Simulation summary

Task: estimate the hybrid DFT (HSE06) result for the point defect I<sub>Te</sub> in α-germanium(II) telluride (space group R3m).
Answer: distance from the I atom to its nearest neighbour, Ge (charge +1) 3.03 Å and displacement of the I atom from the lattice site (charge +1) 0.09 Å